Computed values

Pb3 Se1 Sn2 Te4 (I4mm), (100)-oriented surface, 8.9 Å thick film by GGA-PBE => electron affinity 4.06 eV
Pb2 S1 Se1 (P4/nmm), (100)-oriented surface, 6.4 Å thick film by r²SCAN => electron affinity 3.83 eV
zinc blende beryllium sulphide (F-43m), (110)-oriented surface, 10.3 Å thick film by r²SCAN => electron affinity 3.33 eV
rubidium hexafluorostannate (P-3m1), (10-10)-oriented surface, 5.4 Å thick film by GGA-PBEsol => electron affinity 1.73 eV